DFT results

Task: estimate the Stillinger-Weber (force field) result for Cd3ZnTe3Se [R3m, #160].
Answer: bulk elastic modulus 48 GPa